First-principles data

[the study of a defect (r²SCAN+rVV10, against HSE06's band edges)] AgCuIn2Te2Se2 (space group C2), interstitial Ni: defect's formation energy in mid-gap, under the growth that favours it = 1.28 eV, interstitial's formation energy in mid-gap, from its element = 1.26 eV
[the study of a defect (r²SCAN, against HSE06's band edges)] Ag2CdGeS4 (space group Pna21), Co-for-Ge substitution: defect's formation energy in mid-gap, under the growth that favours it = 1.29 eV